amorphous InGaZnO4 of low density (4.75 g/cm³), 11 non-hydroxyl O atoms (those within 4 Å of the defect) at interstitial H (charge -1; as a hydroxyl; nearest metals Ga at 2.4 Å, In at 2.5 Å, Zn at 2.7 Å, In at 2.9 Å and In at 3.0 Å) by r²SCAN (remark: not checked against measurements; a learned potential made the glass; metals trap two of the electrons, and in HSE06 such forms are almost never as stable as charge +1; without the cell's charged background, about 0.2 eV higher per unit of positive charge) => mean initial-state ΔE<sub>B</sub>(O 1s) relative to the same atoms with no defect -0.14 eV